Computed values

ScCoRuIn (F-43m, cubic) by r²SCAN → net spin moment 0.00 μ_B/atom
Zr3TiF15 (C2/c, monoclinic) by r²SCAN+U → net spin moment 0.05 μ_B/atom
CuSnF6 (C2/c, monoclinic) by r²SCAN → net spin moment 0.12 μ_B/atom
Mn7C3 (Pnma) by r²SCAN → net spin moment 0.00 μ_B/atom
KMn2Cr3Te8 (C2/m) by r²SCAN+rVV10 → net spin moment 1.22 μ_B/atom
Au(BF4)F (P4/n) by r²SCAN → net spin moment 0.00 μ_B/atom
UGeTe4 (Cmc21, orthorhombic) by r²SCAN+rVV10 → net spin moment 0.00 μ_B/atom
WFe14Si (Cmmm, orthorhombic) by r²SCAN → net spin moment 2.13 μ_B/atom